DFT results

At the MACE-MPA-0 (machine-learned potential) level, Al5 Rh2 Ti1 (#10) shows an isotropic shear modulus μ (Hill approximation) of 54.83 GPa, an isotropic Young's modulus in the Voigt–Reuss–Hill (VRH) scheme of 145.7 GPa, a Poisson's ratio νH in the Hill approximation of 0.328, a longitudinal sound velocity vl (polycrystalline) of 6.246 km s⁻¹, a polycrystalline transverse sound velocity of 3.159 km s⁻¹ and a Debye temperature from elastic constants of 430.6 K.
According to HSE03, Al3 As4 P1 Sb2 (#44) has a computed electronic band gap of 0.00 eV.
At the LDA level, Al1 Bi1 Mg2 O6 (#146) shows an atomic volume of 10.6 A^3/atom.
At the GGA-PBEsol level, Al3 Co2 Ni1 (#139) shows an average DOS within approximately ±0.4 eV of the Fermi level of 0.565 states/eV per atom, a spin polarization P close to the Fermi level of 1.36 %, an isotropic shear modulus μ (Hill approximation) of 75.55 GPa, an isotropic Young's modulus in the Voigt–Reuss–Hill (VRH) scheme of 199.3 GPa, a c11 of 330.2 GPa and a c12 of 49.41 GPa.